formula & method & remark & dissociation energy D_0 [eV] \\
\hline
the gas-phase dissociation La(OMe)⁻ → La⁻ + OCH3 & ωB97M-V//ωB97X-D3(BJ) & not checked against measurements; an atom's spin-orbit lowering may be too small & 5.02 \\
gas-phase dissociation TiMe⁻ → Ti⁻ + CH3 & ωB97M-V//ωB97X-D3(BJ) & not checked against measurements & 2.80 \\
ZrF(NH$_2$)⁻ + F dissociation channel of isolated ZrF$_2$(NH$_2$)⁻ & ωB97M-V//ωB97X-D3(BJ) & not checked against measurements & 6.82 \\
unimolecular decomposition of isolated AgH⁺ to Ag and H⁺ & ωB97M-V//ωB97X-D3(BJ) & not checked against measurements & 6.63 \\
AsH⁻ + Br dissociation channel of isolated AsHBr⁻ & ωB97M-V//ωB97X-D3(BJ) & not checked against measurements & 3.10 \\
gas-phase dissociation Zr(NH2)2(NMe2)⁺ → Zr(NH2)(NMe2)⁺ + NH2 & ωB97M-V//ωB97X-D3(BJ) & not checked against measurements & 4.65 \\
reaction CuH⁺(g) → Cu⁺(g) + H(g) & ωB97M-V//ωB97X-D3(BJ) & not checked against measurements & 1.08 \\
unimolecular decomposition of the free AlOBr cation to O + AlBr⁺ & ωB97M-V//ωB97X-D3(BJ) & not checked against measurements & 3.59 \\
the gas-phase dissociation MgCl(NCO)⁺ → MgCl + NCO⁺ & ωB97M-V//ωB97X-D3(BJ) & not checked against measurements & 5.89 \\
the gas-phase dissociation InH2(NHtBu)⁻ → InH2⁻ + NHtBu & ωB97M-V//ωB97X-D3(BJ) & not checked against measurements & 2.06 \\
gas-phase dissociation ZrF4(SMe2)⁺ (in loosely held pieces) → ZrF3(SMe2) + F⁺ & ωB97M-V//ωB97X-D3(BJ) & not checked against measurements & 15.18 \\
cleavage of free CH$_2$FBr⁺ into CHFBr and H with the charge retained on the H fragment & ωB97M-V//ωB97X-D3(BJ) & not checked against measurements & 6.97 \\
gas-phase dissociation Mo(EtCp)2H⁺ → Mo(EtCp)2⁺ + H & ωB97M-V//ωB97X-D3(BJ) & not checked against measurements; a ground state's spin is unsure & 2.48 \\
the gas-phase dissociation SiH2(nBu)⁺ → SiH(nBu)⁺ + H & ωB97M-V//ωB97X-D3(BJ) & not checked against measurements & 3.77 \\
gas-phase reaction MoO$_2$ClI⁻ → MoO$_2$Cl + I⁻ & ωB97M-V//ωB97X-D3(BJ) & not checked against measurements & 2.66 \\
fragmentation of gas-phase GaCl$_2$(AsH$_3$)⁺ to AsH$_3$⁺ and neutral GaCl$_2$ & ωB97M-V//ωB97X-D3(BJ) & not checked against measurements & 3.26 \\